Task: estimate the PET-OMat-S (machine-learned potential) result for Al substituting for Si in A15 Mo3Si [Pm-3n] (1 in 8).
Answer: substitution energy 0.34 eV

Task: estimate the revTPSS result for F replacing O (site 1 of 2) in Rb3TaO8 [I-42m, #121] (1 in 16) (remark: doubtful: it includes the strain energy of another functional's geometry).
Answer: substitution energy -2.23 eV

Q: What does DFT-LDA give for Co replacing Ni in NiTeSe [P3m1, #156] (1 in 9) (remark: doubtful: it includes the strain energy of another functional's geometry)?
A: The substitution energy is -0.03 eV.

Task: estimate the GGA-PBEsol result for In replacing Si (site 1 of 2) in TiNiSi2 [Pmm2, #25] (1 in 16) (remark: doubtful: it includes the strain energy of another functional's geometry).
Answer: substitution energy 1.30 eV

Q: What does rev-vdW-DF2 give for Zn substituting for Sb in Ge2SbGaTe5 [P3m1] (1 in 4)?
A: The substitution energy is -0.03 eV.

Q: What does GGA-PBE give for N replacing O (next to 2 Ge and 1 Si) in GeSiO4 [Cmmm, #65] (1 in 16)?
A: The substitution energy is 4.31 eV.

Task: estimate the MACE-MPA-0 (machine-learned potential) result for Sb replacing Se in CdHg2SeTe2 [P3m1, #156] (1 in 4).
Answer: substitution energy 0.74 eV

Q: What does DFT-LDA give for Si replacing Al (site 2 of 2) in TiNbRu4Al2 [P4/mmm, #123] (1 in 8)?
A: The substitution energy is -0.57 eV.

Task: estimate the RPBE+D3 result for As replacing C in 2H-carborundum (under +1.5% of biaxial strain in the (0001) plane, 1 in 18) (remark: doubtful: it includes the strain energy of another functional's geometry).
Answer: substitution energy 3.96 eV

Q: What does PBE+D3(BJ) give for vanadium replacing Mo (next to 6 S) in MoSSe [P-6m2, #187] (1 in 8)?
A: The substitution energy is -0.07 eV.

Task: estimate the GGA-PBEsol result for Cd replacing Ga (site 1 of 3) in Ga3Al2As5 [Cm, #8] (1 in 9) (remark: doubtful).
Answer: substitution energy 1.05 eV

Q: What does MACE-MPA-0 (machine-learned potential) give for Ge replacing Al in Cu2GaAlO4 [P-3m1, #164] (under -1.2% of biaxial strain in the (0001) plane, 1 in 4)?
A: The substitution energy is 4.39 eV.

Task: estimate the MACE-MPA-0 (machine-learned potential) result for Cl replacing S (site 1 of 2) in Sn2S3Te [Ima2, #46] (1 in 12).
Answer: substitution energy -0.84 eV

Task: estimate the GGA-PBEsol result for As replacing C (next to 4 Ta) in TaSiC2 [P3m1, #156] (1 in 16).
Answer: substitution energy 1.35 eV

Q: What does SevenNet-l3i5 (machine-learned potential) give for Si replacing P in a sheet of MgP2SnS6 (1 in 6)?
A: The substitution energy is -0.92 eV.

Q: What does PET-OMat-S (machine-learned potential) give for Zn replacing Ga in GaAlBAs3 [P3m1, #156] (1 in 9)?
A: The substitution energy is 0.38 eV.

Task: estimate the GGA-PBEsol result for Hf replacing Nb in A15 triniobium aluminide [Pm-3n, #223] (1 in 24).
Answer: substitution energy 0.09 eV

Q: What does r²SCAN give for Sn replacing Si in full-Heusler Co2MnSi (1 in 8) (remark: doubtful: it includes the strain energy of another functional's geometry)?
A: The substitution energy is 1.92 eV.

Task: estimate the GGA-PBE result for Ta replacing Zr in ZrTiSi4 [F222, #22] (1 in 6).
Answer: substitution energy 0.04 eV

Q: What does GGA-PBEsol give for Al replacing Ga (site 3 of 3) in InGa3O6 [R3, #146] (1 in 12)?
A: The substitution energy is -2.77 eV.

Q: What does GGA-PBEsol give for Ta replacing Ti in half-Heusler TiPtSn [F-43m, #216] (1 in 8)?
A: The substitution energy is 1.61 eV.

Q: What does PET-OMat-S+D3(BJ) (machine-learned potential) give for Se replacing As in c-boron monoarsenide (1 in 16)?
A: The substitution energy is 1.04 eV.

Q: What does GGA-PBE give for C replacing N (next to 6 Sc) in Sc3InN4 [P4/mmm, #123] (1 in 16)?
A: The substitution energy is 3.74 eV.

Q: What does PET-OMat-S (machine-learned potential) give for Zn replacing Al in C54 RuAl2 (1 in 16)?
A: The substitution energy is 0.70 eV.